{"formula": "Re-doped β-Ga2O3 (C2/m, 8.33% of Ga sites substituted, 3.2×10²¹ cm⁻³)", "case": "periodic array of neutral dopants, site beside 6 O, at the undoped r2SCAN lattice, no spin-orbit coupling", "xc": "TASK on r2SCAN geometries", "remark": "not checked against measurements", "mean position of the minority-spin Re d resonance in the conduction band with respect to the valence band top [eV]": 5.95, "bottom of the minority-spin Re d level in the conduction band above the valence band edge [eV]": 5.60, "E_top(Re d, minority spin, in CB) − E_VBM [eV]": 6.23, "fractional occupation of the conduction-band Re d level in the minority spin channel [%]": 0.0, "on-site Re contribution to the minority-channel Re d state in the conduction band [%]": 78}